crystal; space group; system; functional; remark; isotropic hyperfine parameter a for ²⁷Al [MHz]; axial part b of the aluminum-27 hyperfine interaction (A∥ = A_iso + 2b) [MHz]
wurtzite AlN; P63mc; O on N's site, charge 0, spin 1/2, about Cs symmetry, nucleus: Al with 3 N at 1.88 to 1.94 Å and 1 O at 2.03 Å, with the most spin, mean of 2 alike; HSE06 hybrid DFT; "this charge is never the stable one; the isotropic part lacks core polarization"; 200; 16.7